Computed values

BEEF-vdW gives tetragonal Cd$_{2}$Co$_{2}$AuRhTa$_{2}$ [P$\bar{4}$m2] a DOS near E$_{F}$ (about ±0.4 eV) of 0.597 states/eV per atom, a near-E$_{F}$ spin polarization of 1.16 % and a maximum spin magnetic moment on a single atom of 1.126 μ_B.
mTASK predicts that trigonal manganese selenide [P$\bar{3}$m1] (-2% (0001) biaxial strain) has a net magnetic moment μ of 0.0 μ_B/atom.
DFT (r2SCAN) predicts that rhombohedral Ni$_{7}$Mo$_{6}$ [R$\bar{3}$m] has a cell volume per atom of 13 A^3/atom.
MACE-MPA-0 (machine-learned potential) gives Hg2Sn2P3Sb [C2] a lowest zone-centre optic mode frequency (negative when imaginary) of 28.88 cm^-1.